Computed values

With DFT (PBEsol), we obtain for v_P (q = 0) in BaHfP2 [R-3m, #166] (cell size N_atoms = 28) a DOS near EF (about ±0.4 eV) of 0.330 states/eV per atom.
With r2SCAN meta-GGA, we obtain for N substituting for O (1-fold site) in SrFeCr2O8 [P-3] (1 in 24) an a-axis lattice constant of 5.418 Å, a cell length c of 6.759 Å, an average distance from the impurity site to its closest neighbour of 1.580 Å and a ΔV/V (per-atom volumes) of 0.582 %.
With r²SCAN+SOC, we obtain for Nb_La in La2Cu2O5 [Pbam, #55] (1-in-8 replacement) a DOS near EF (about ±0.4 eV) of 0.217 states/eV per atom.
Calculations on Rh3Pt13 [Amm2] with r2SCAN meta-GGA yield a DOS near EF (about ±0.4 eV) of 1.542 states/eV per atom.
Calculations on a (110) slab of Mo2RhNi [Pmmm, #47] (slab thickness = 4.4 Å) with HISS yield a WF of 4.79 eV.
With rVV10, we obtain for a two-dimensional (2D) nanosheet of Ti2VSn2S10 [C2/m, #12] (2-layer) an energy of cleavage of 0.41 J/m^2.
Calculations on Ni_Mn in L21 MnCo2Ge (1-in-8 replacement) with r2SCAN meta-GGA yield a substitution energy of 0.69 eV.
Calculations on Ge_Pb in K2PbSeTe [P-1, #2] (1-in-6 replacement) with DFT (PBEsol) (remark: doubtful: it relaxed to a cell whose proportions differ from the given one's by over 8%) yield a substitution energy of 0.25 eV.
Calculations on Heusler HfNi2Ga with DFT (PBEsol) yield a DOS near EF (about ±0.2 eV) of 0.695 states/eV per atom and a Fermi velocity averaged over the Fermi surface of 3.600 10⁵ m/s.
Calculations on a (110) slab of Ru5GeSi4 [P4/mmm, #123] (slab thickness = 4.1 Å) with AM05 yield a DOS near EF (about ±0.2 eV) of 0.765 states/eV per atom.
With SCAN+rVV10, we obtain for the (110) surface of FePt5 [P4/mmm] (7.7 Å film) (remark: doubtful) a DOS near EF (about ±0.2 eV) of 0.980 states/eV per atom.
Calculations on Sc_Sr (site 2 of 3) in Sr3Mn2FeO9 [P3m1, #156] (1-in-9 replacement) with HSE06 hybrid DFT yield a DOS near EF (about ±0.4 eV) of 0.084 states/eV per atom, a spin polarization near EF of 91.21 %, a net spin magnetisation per cell of 13 μB and a maximum local spin moment of 3.686 μB.
With SOGGA, we obtain for a (110) slab of Co3Zn [P4/mmm, #123] (slab thickness = 5.3 Å) a γ_surf of 2.58 J/m^2.
With TASK, we obtain for the (100) surface of AlTiTaO6 [P42nm] (9.2 Å film) a theoretical band-gap energy of 3.55 eV.
Calculations on v_C (q = 0) (site 1 of 2) in Ti4C3O [Cmmm, #65] (32-atom supercell, referenced to the pure elements) with DFT (PBEsol) yield a defect formation enthalpy ΔHf of 1.84 eV.
With r²SCAN-L, we obtain for Sc4SbTeS2 [P2/m] a DOS near EF (about ±0.4 eV) of 0.500 states/eV per atom.
Calculations on a (101) slab of LaSc5Zn4 [P4/mmm, #123] (slab thickness = 6.5 Å) with DFT (PBEsol) yield a γ_surf of 1.47 J/m^2.
With r2SCAN meta-GGA, we obtain for a (100) slab of FePt4 [I4/m, #87] (slab thickness = 12.2 Å) a theoretical band-gap energy of 0.00 eV.
Calculations on C_i (q = 0) in Cr8Ru [I4/mmm, #139] (27-atom cell, Ru-rich growth conditions) with HSE06 hybrid DFT (remark: doubtful: it includes the strain energy of another functional's geometry) yield a defect formation enthalpy ΔHf of 1.54 eV.
With DFT (PBEsol), we obtain for a neutral Au interstitial in Ti3AuC [Pm-3m] (40-atom cell) a DOS near EF (about ±0.4 eV) of 0.760 states/eV per atom.
With r2SCAN meta-GGA, we obtain for In substituting for Cd in Mg2Cd2ZnTe5 [I-4m2] (10% In) (remark: doubtful: the moment doesn't fit the electron count, so bands are partly filled on this k-mesh) a net spin magnetisation per cell of 0.750 μB and a maximum local spin moment of 0.181 μB.
Calculations on a (010) slab of V2Se3 [P21/m, #11] (slab thickness = 11.4 Å) with r2SCAN meta-GGA yield a DOS near EF (about ±0.2 eV) of 0.539 states/eV per atom.
Calculations on Sn_Ag in chalcopyrite AgAlTe2 (1-in-8 replacement) with HSE06 hybrid DFT yield a theoretical widest gap in the density of states around EF of 0.974 eV and a theoretical E_LUMO − E_HOMO of 0.000 eV. When undoped AgAlTe2 (I-42d) is measured, the band gap is 2.27 eV.
Calculations on Mn_Cu in stannite-type Cu2ZnSnS4 (1-in-8 replacement) with r2SCAN meta-GGA yield a substitution energy of -0.34 eV.